Computed values

r2SCAN+rVV10 run on P4mm BaTiO3(001) slab between two RuO2-terminated SrRuO3(001) electrodes held at the same potential, thickness 21 cation planes, terminated by BaO, SrRuO3 in the cubic perovskite structure strained to match the ferroelectric, abrupt junctions, single-domain state (remark: not checked against measurements; a band edge is near the Fermi level in r2SCAN+rVV10, so carriers may spill into the film) finished: out-of-plane zero-field polarization of the structure at the film center = 24.8 μC cm⁻²
r2SCAN+rVV10 run on wurtzite-structured Al0.75Sc0.25N(0001) thin film with boron-terminated TiB2(0001) top and bottom electrodes shorted together, 8 cation layers thick, ordered alloy with zigzag minority-cation chains, AlB2-type TiB2 strained to match the film, abrupt interfaces, single domain (remark: not checked against measurements; the electrode is strained by up to 6.8%) finished: zero-field out-of-plane polarisation of the structure at the film centre, referenced to the layered hexagonal structure = 122.6 μC cm⁻², electric displacement field (D) at the film midplane = 126.1 μC cm⁻², out-of-plane strain at the film center relative to bulk with the same in-plane lattice parameters = 0.6 %
r2SCAN+rVV10 run on wurtzite-phase Al0.67Sc0.33N(0001) layer between two niobium (110) contacts held at the same potential, 8 cation layers thick, ordered alloy with zigzag minority-cation chains, bcc Nb strained to match the film, abrupt interfaces, single domain (remark: not checked against measurements; the electrode is strained by up to 5.1%) finished: zero-field out-of-plane polarisation of the structure at the film centre, referenced to the layered hexagonal structure = 107.4 μC cm⁻², electric displacement field (D) at the film midplane = 107.8 μC cm⁻², out-of-plane strain at the film center relative to bulk with the same in-plane lattice parameters = 0.2 %
r2SCAN+rVV10 run on (001)-oriented ferroelectric BaTiO3 film (P4mm) sandwiched between short-circuited VN(001) electrodes, 17 cation planes thick, ending in TiO2, rock-salt VN strained to fit the film, abrupt single-domain model (remark: not checked against measurements; carriers spilled into the film in r2SCAN+rVV10, so barriers and fields reflect a pinned band edge, not the interface) finished: out-of-plane zero-field polarization of the structure at the film center = 31.9 μC cm⁻², electric displacement field (D) at the film midplane = 31.8 μC cm⁻²
r2SCAN+rVV10 run on wurtzite-phase AlN(0001) layer between two tungsten (110) contacts held at the same potential, 8 cation layers, mismatch taken up by straining the bcc W, abrupt interfaces, no domain walls (remark: not checked against measurements) finished: zero-field out-of-plane polarisation of the structure at the film centre, referenced to the layered hexagonal structure = 137.4 μC cm⁻², electric displacement field (D) at the film midplane = 139.4 μC cm⁻², out-of-plane strain at the film center relative to bulk with the same in-plane lattice parameters = 0.2 %, mean out-of-plane polar cation–anion off-centring in the bulk material = 0.59 Å
r2SCAN+rVV10 run on a shorted capacitor of tetragonal (P4mm) PbTiO3 (001) between Pt(001) electrodes, 16 cation planes thick, ending in TiO2 below and PbO above, fcc Pt strained to fit the film, abrupt single-domain model, polarized toward the top interface (remark: not checked against measurements) finished: out-of-plane zero-field polarization of the structure at the film center = 92.9 μC cm⁻², electric displacement field (D) at the film midplane = 92.8 μC cm⁻², out-of-plane strain at the film center relative to bulk with the same in-plane lattice parameters = 0.3 %, mean out-of-plane polar cation–anion off-centring in the bulk material = 0.41 Å
r2SCAN+rVV10 run on a shorted capacitor of polar (Pca21) Hf0.5Zr0.5O2 (001) between Mo(110) electrodes, 8 cation planes thick, ordered alloy, bcc Mo strained to fit the film, abrupt single-domain model, polarization counted from cubic fluorite, with 1 O removed for each outermost cation at its top interface, polarized toward the top interface (remark: not checked against measurements) finished: zero-field Pz of the mid-film structure (cubic fluorite reference) = 43.4 μC cm⁻², electric displacement field (D) at the film midplane = 40.7 μC cm⁻², out-of-plane strain at the film center relative to bulk with the same in-plane lattice parameters = 0.3 %, mean out-of-plane polar cation–anion off-centring in the bulk material = 0.29 Å
r2SCAN+rVV10 run on wurtzite-phase Al0.67Sc0.33N(0001) layer between two platinum (111) contacts held at the same potential, 8 cation planes thick, ordered alloy with zigzag chains of the rarer cation, fcc Pt strained to fit the film, single domain, with 1 N added for each outermost cation at its top interface, polarized away from the top interface (remark: not checked against measurements; an interface reacted) finished: zero-field out-of-plane polarisation of the structure at the film centre, referenced to the layered hexagonal structure = 105.7 μC cm⁻², electric displacement field (D) at the film midplane = 105.3 μC cm⁻², out-of-plane strain at the film center relative to bulk with the same in-plane lattice parameters = -0.1 %
r2SCAN+rVV10 run on ferroelectric Pca2_1 Hf0.5Zr0.5O2(111) film sandwiched between Ru(0001) electrodes under short-circuit conditions, 6 cation planes thick, ordered alloy, hcp Ru strained to fit the film, abrupt single-domain model, polarization counted from cubic fluorite, with Si in place of all the outermost cations at its top interface, polarized toward the top interface (remark: not checked against measurements; the film became distorted at an interface) finished: zero-field Pz of the mid-film structure (cubic fluorite reference) = 38.2 μC cm⁻², electric displacement field (D) at the film midplane = 39.7 μC cm⁻², out-of-plane strain at the film center relative to bulk with the same in-plane lattice parameters = -0.1 %, mean out-of-plane polar cation–anion off-centring in the bulk material = 0.17 Å
r2SCAN+rVV10 run on shorted capacitor of wurtzite Al0.67Sc0.33N (0001) on Ti-ended TiN(111) and under Ru(0001), 8 cation planes thick, ordered alloy with zigzag chains of the rarer cation, rock-salt TiN and hcp Ru strained to fit the film, abrupt single-domain model, polarized away from the top interface (remark: not checked against measurements; the bottom electrode is strained by up to 5.6%) finished: zero-field out-of-plane polarisation of the structure at the film centre, referenced to the layered hexagonal structure = 107.3 μC cm⁻², electric displacement field (D) at the film midplane = 107.6 μC cm⁻², out-of-plane strain at the film center relative to bulk with the same in-plane lattice parameters = 0.2 %
r2SCAN+rVV10 run on ferroelectric Pca2_1 HfO2(001) film sandwiched between Ti-terminated TiN(111) electrodes under short-circuit conditions, single-domain slab with 6 cation planes, rock-salt-structured TiN strained to match it, abrupt contacts, P = 0 for cubic fluorite (remark: not checked against measurements; the film is so thin that its interfaces distort its middle) finished: zero-field Pz of the mid-film structure (cubic fluorite reference) = 55.6 μC cm⁻², electric displacement field (D) at the film midplane = 55.9 μC cm⁻², out-of-plane strain at the film center relative to bulk with the same in-plane lattice parameters = -0.2 %
r2SCAN+rVV10 run on wurtzite-structured GaN(0001) thin film with tungsten-terminated WN(0001) top and bottom electrodes shorted together, 8 cation planes thick, NiAs-type WN strained to fit the film, single domain (remark: not checked against measurements; an interface reacted; carriers spilled into the film in r2SCAN+rVV10, so barriers and fields reflect a pinned band edge, not the interface) finished: zero-field out-of-plane polarisation of the structure at the film centre, referenced to the layered hexagonal structure = 135.5 μC cm⁻², electric displacement field (D) at the film midplane = 137.4 μC cm⁻²
r2SCAN+rVV10 run on short-circuited capacitor of tetragonal P4mm KNbO3(001) with Ir-terminated IrAl(001) electrodes, single-domain KO-terminated slab, 17 cation layers thick, CsCl-type IrAl constrained to the slab's in-plane lattice, abrupt contacts (remark: not checked against measurements; the electrode is strained by up to 6.1%; carriers spilled into the film in r2SCAN+rVV10, so barriers and fields reflect a pinned band edge, not the interface) finished: out-of-plane zero-field polarization of the structure at the film center = 27.8 μC cm⁻²
r2SCAN+rVV10 run on tetragonal (P4mm) PbTiO3(001) sandwiched between short-circuited Pd(001) electrodes, 16 cation planes thick, ending in TiO2 below and PbO above, fcc Pd strained to fit the film, abrupt single-domain model, polarized away from the top interface (remark: not checked against measurements; carriers spilled into the film in r2SCAN+rVV10, so barriers and fields reflect a pinned band edge, not the interface) finished: out-of-plane zero-field polarization of the structure at the film center = 50.7 μC cm⁻², electric displacement field (D) at the film midplane = 47.9 μC cm⁻²
r2SCAN+rVV10 run on ferroelectric Pca2_1 Hf0.5Zr0.5O2(001) film sandwiched between W(110) electrodes under short-circuit conditions, thickness 8 cation layers, ordered alloy, bcc-W strained to the film's in-plane lattice, single domain, abrupt interfaces, cubic fluorite as the polarization reference, top interface enriched by 1/2 N per outermost cation, polarization pointing down (remark: not checked against measurements) finished: zero-field Pz of the mid-film structure (cubic fluorite reference) = 57.1 μC cm⁻², electric displacement field (D) at the film midplane = 57.4 μC cm⁻², out-of-plane strain at the film center relative to bulk with the same in-plane lattice parameters = -0.2 %, mean out-of-plane polar cation–anion off-centring in the bulk material = 0.29 Å
r2SCAN+rVV10 run on a shorted capacitor of polar (Pca21) HfO2 (001) between N-ended ZrN(111) electrodes, 8 cation planes thick, rock-salt ZrN strained to fit the film, abrupt single-domain model, polarization counted from cubic fluorite (remark: not checked against measurements; the electrode is strained by up to 6.9%; an electrode reconstructed) finished: zero-field Pz of the mid-film structure (cubic fluorite reference) = 67.1 μC cm⁻², electric displacement field (D) at the film midplane = 70.1 μC cm⁻², out-of-plane strain at the film center relative to bulk with the same in-plane lattice parameters = -0.5 %
r2SCAN+rVV10 run on wurtzite-structured Ga0.67Sc0.33N(0001) thin film with molybdenum-terminated MoN(0001) top and bottom electrodes shorted together, 8 cation planes thick, ordered alloy with zigzag chains of the rarer cation, NiAs-type MoN strained to fit the film, single domain (remark: not checked against measurements; an interface reacted) finished: zero-field out-of-plane polarisation of the structure at the film centre, referenced to the layered hexagonal structure = 116.4 μC cm⁻², electric displacement field (D) at the film midplane = 116.5 μC cm⁻², out-of-plane strain at the film center relative to bulk with the same in-plane lattice parameters = 0.2 %
r2SCAN+rVV10 run on wurtzite-phase Al0.67Sc0.33N(0001) layer between two molybdenum (110) contacts held at the same potential, 8 cation planes thick, ordered alloy with zigzag chains of the rarer cation, bcc Mo strained to fit the film, abrupt single-domain model, with 1 N added for each outermost cation at its top interface, polarized away from the top interface (remark: not checked against measurements; an electrode reconstructed) finished: zero-field out-of-plane polarisation of the structure at the film centre, referenced to the layered hexagonal structure = 101.7 μC cm⁻², electric displacement field (D) at the film midplane = 99.4 μC cm⁻², out-of-plane strain at the film center relative to bulk with the same in-plane lattice parameters = -0.5 %
r2SCAN+rVV10 run on tetragonal (P4mm) BaTiO3(001) sandwiched between short-circuited Pt(001) electrodes, 21 cation planes thick, ending in TiO2, fcc Pt strained to fit the film, abrupt single-domain model (remark: not checked against measurements; carriers spilled into the film in r2SCAN+rVV10, so barriers and fields reflect a pinned band edge, not the interface) finished: out-of-plane zero-field polarization of the structure at the film center = 28.4 μC cm⁻², electric displacement field (D) at the film midplane = 27.7 μC cm⁻²
r2SCAN+rVV10 run on a shorted capacitor of tetragonal (P4mm) BaTiO3 (001) between Rh(001) electrodes, 17 cation planes thick, ending in TiO2, fcc Rh strained to fit the film, abrupt single-domain model (remark: not checked against measurements; carriers spilled into the film in r2SCAN+rVV10, so barriers and fields reflect a pinned band edge, not the interface) finished: out-of-plane zero-field polarization of the structure at the film center = 26.0 μC cm⁻², electric displacement field (D) at the film midplane = 25.0 μC cm⁻²
r2SCAN+rVV10 run on tetragonal (P4mm) PbTiO3(001) sandwiched between short-circuited Rh(001) electrodes, 17 cation planes thick, ending in PbO, fcc Rh strained to fit the film, abrupt single-domain model (remark: not checked against measurements) finished: out-of-plane zero-field polarization of the structure at the film center = 91.0 μC cm⁻², electric displacement field (D) at the film midplane = 90.5 μC cm⁻², out-of-plane strain at the film center relative to bulk with the same in-plane lattice parameters = 0.1 %, mean out-of-plane polar cation–anion off-centring in the bulk material = 0.41 Å
r2SCAN+rVV10 run on ferroelectric Pca2_1 Hf0.5Zr0.5O2(001) film sandwiched between Ti-terminated TiN(111) electrodes under short-circuit conditions, abrupt-interface monodomain model, ordered alloy 8 cation planes thick, TiN (rock salt) epitaxially strained to the film, P vs. cubic fluorite, added O coverage of 1/2 per outermost cation at the upper interface, P toward the lower interface (remark: not checked against measurements; the film became distorted at an interface) finished: zero-field Pz of the mid-film structure (cubic fluorite reference) = 51.5 μC cm⁻², electric displacement field (D) at the film midplane = 51.2 μC cm⁻², out-of-plane strain at the film center relative to bulk with the same in-plane lattice parameters = 0.1 %, mean out-of-plane polar cation–anion off-centring in the bulk material = 0.29 Å
r2SCAN+rVV10 run on BaTiO3(001) slab in the tetragonal P4mm phase between two O-terminated RuO2(110) contacts held at equal potential, 11 cation planes thick, ending in BaO, rutile RuO2 strained to fit the film, single domain (remark: not checked against measurements; an interface reacted) finished: out-of-plane zero-field polarization of the structure at the film center = 23.8 μC cm⁻², out-of-plane strain at the film center relative to bulk with the same in-plane lattice parameters = -0.7 %
r2SCAN+rVV10 run on a shorted capacitor of polar (Pca21) ZrO2 (001) between Zr-ended ZrN(111) electrodes, 8 cation planes thick, rock-salt ZrN strained to fit the film, abrupt single-domain model, polarization counted from cubic fluorite (remark: not checked against measurements; the electrode is strained by up to 6.2%; a band edge is near the Fermi level in r2SCAN+rVV10, so carriers may spill into the film) finished: zero-field Pz of the mid-film structure (cubic fluorite reference) = 47.8 μC cm⁻², electric displacement field (D) at the film midplane = 46.7 μC cm⁻²
r2SCAN+rVV10 run on ferroelectric Pca2_1 ZrO2(001) film sandwiched between Ag(111) electrodes under short-circuit conditions, 8 cation layers thick, fcc Ag strained to match the film, abrupt interfaces, single domain, polarization referenced to cubic fluorite (remark: not checked against measurements; the electrode is strained by up to 5.3%) finished: zero-field Pz of the mid-film structure (cubic fluorite reference) = 54.1 μC cm⁻², electric displacement field (D) at the film midplane = 53.9 μC cm⁻², out-of-plane strain at the film center relative to bulk with the same in-plane lattice parameters = -0.2 %
r2SCAN+rVV10 run on wurtzite-phase Al0.67Sc0.33N(0001) layer between two aluminum (111) contacts held at the same potential, 8 cation planes thick, ordered alloy with zigzag chains of the rarer cation, fcc Al strained to fit the film, abrupt single-domain model, with 1 N removed and 1 O added for each outermost cation at its top interface, polarized toward the top interface (remark: not checked against measurements; an electrode reconstructed; carriers spilled into the film in r2SCAN+rVV10, so barriers and fields reflect a pinned band edge, not the interface) finished: zero-field out-of-plane polarisation of the structure at the film centre, referenced to the layered hexagonal structure = 98.3 μC cm⁻², electric displacement field (D) at the film midplane = 94.9 μC cm⁻²
r2SCAN+rVV10 run on ferroelectric Pca2_1 HfO2(001) film sandwiched between Rh(111) electrodes under short-circuit conditions, 8 cation layers thick, fcc Rh strained to match the film, abrupt interfaces, single domain, polarization referenced to cubic fluorite (remark: not checked against measurements; the electrode is strained by up to 5.8%) finished: zero-field Pz of the mid-film structure (cubic fluorite reference) = 60.4 μC cm⁻², electric displacement field (D) at the film midplane = 61.5 μC cm⁻², out-of-plane strain at the film center relative to bulk with the same in-plane lattice parameters = -0.3 %
r2SCAN+rVV10 run on wurtzite-phase AlN(0001) layer between two nickel (111) contacts held at the same potential, 8-cation-layer film, fcc Ni electrodes strained to the film's lattice, monodomain, sharp interfaces (remark: not checked against measurements) finished: zero-field out-of-plane polarisation of the structure at the film centre, referenced to the layered hexagonal structure = 135.8 μC cm⁻², electric displacement field (D) at the film midplane = 136.4 μC cm⁻², out-of-plane strain at the film center relative to bulk with the same in-plane lattice parameters = 0.1 %, mean out-of-plane polar cation–anion off-centring in the bulk material = 0.59 Å
r2SCAN+rVV10 run on a shorted capacitor of tetragonal (P4mm) BaTiO3 (001) between NiO2-ended LaNiO3(001) electrodes, 17 cation planes thick, ending in BaO, cubic perovskite LaNiO3 strained to fit the film, abrupt single-domain model (remark: not checked against measurements; a band edge is near the Fermi level in r2SCAN+rVV10, so carriers may spill into the film) finished: out-of-plane zero-field polarization of the structure at the film center = 23.1 μC cm⁻²
r2SCAN+rVV10 run on TaC/Al0.67Sc0.33N/TaC stack in short circuit ((0001)-oriented wurtzite film, C-terminated (111) electrodes), 8-cation-plane alloy slab with ordered zigzag chains of the minor cation, TaC in the NaCl structure epitaxially strained to the slab, atomically abrupt contacts, no domain walls (remark: not checked against measurements) finished: zero-field out-of-plane polarisation of the structure at the film centre, referenced to the layered hexagonal structure = 108.9 μC cm⁻², electric displacement field (D) at the film midplane = 110.1 μC cm⁻², out-of-plane strain at the film center relative to bulk with the same in-plane lattice parameters = 0.2 %, mean out-of-plane polar cation–anion off-centring in the bulk material = 0.50 Å